Computed values

NiCuAl (Imma, #74); MS-PBEl (remark: doubtful: it includes the strain energy of another functional's geometry); enthalpy of formation -0.25 eV/atom
B11 TiAg (P4/nmm), -0.8% uniaxial strain along [110]; LAK; DOS near E_F (about ±0.2 eV) 0.376 states/eV per atom
BiSb3S3 (R-3m, #166), under biaxial strain of -2% in the (0001) plane; HSE06+D3(BJ); calculated bandgap 0.00 eV
NaAcPb2S4 (Cmme, #67); HSE06; density ρ 6.144 g/cm3; average nearest-neighbor distance 2.953 Å; cell length a 8.482 Å; unit-cell edge length b 11.87 Å; c-axis length 8.516 Å